DFT results

1. ThUCu4Si4 (thorium uranium copper silicide) (space group P4/mmm, tetragonal): r2SCAN meta-GGA ρ 8.55 g cm⁻³, energy relative to competing phases 0 meV per atom, cohesive energy per atom 5.08 eV per atom, D(EF) 0.34 per eV per atom
2. Sc5Ni2Bi intermetallic (space group I4/mcm, tetragonal): r2SCAN meta-GGA ρ 5.53 g cm⁻³, energy relative to competing phases 18 meV per atom, cohesive energy per atom 4.44 eV per atom, D(EF) 0.88 per eV per atom
3. triclinic nickel(II) metavanadate: r2SCAN+U+rVV10 ρ 4.42 g cm⁻³, energy relative to competing phases -9 meV per atom
4. HoPtSi (holmium platinum silicide) (space group Pnma, orthorhombic): r2SCAN meta-GGA ρ 11.74 g cm⁻³, energy relative to competing phases 7 meV per atom, D(EF) 0.40 per eV per atom
5. NaAsS2 (space group R-3): r2SCAN meta-GGA ρ 2.74 g cm⁻³, energy relative to competing phases 24 meV per atom, cohesive energy per atom 3.15 eV per atom [expt.: NaAsS2 (monoclinic, P21/c): density 2.86 g/cm³ (directly measured density)]
6. Ho5BiTe5 (holmium bismuth telluride) (space group C2/m, monoclinic): r2SCAN+rVV10 ρ 8.19 g cm⁻³, energy relative to competing phases 8 meV per atom, D(EF) 0.31 per eV per atom
7. ordered MgSn0.5Ge0.5P2 (space group I-4, tetragonal): r2SCAN meta-GGA ρ 3.22 g cm⁻³, energy relative to competing phases 7 meV per atom, cohesive energy per atom 3.42 eV per atom
8. TaW intermetallic (space group Cmmm, orthorhombic): r2SCAN+rVV10 ρ 18.20 g cm⁻³, energy relative to competing phases 45 meV per atom, cohesive energy per atom 8.43 eV per atom, D(EF) 0.75 per eV per atom
9. HfTi5N6 (space group C2/m): r2SCAN meta-GGA ρ 7.01 g cm⁻³, energy relative to competing phases 20 meV per atom, cohesive energy per atom 6.79 eV per atom, D(EF) 0.38 per eV per atom
10. TmNiSi2 (thulium nickel silicide) (space group Cmcm, orthorhombic): r2SCAN meta-GGA ρ 7.54 g cm⁻³, energy relative to competing phases -27 meV per atom, D(EF) 0.32 per eV per atom
11. Ba2Y2Zn8O13 (barium yttrium zinc oxide) (space group Cm, monoclinic): r2SCAN meta-GGA ρ 5.52 g cm⁻³, energy relative to competing phases 45 meV per atom, cohesive energy per atom 4.66 eV per atom
12. Y2CTe (space group P63/mmc): r2SCAN meta-GGA ρ 5.87 g cm⁻³, energy relative to competing phases -31 meV per atom, cohesive energy per atom 5.62 eV per atom, D(EF) 0.09 per eV per atom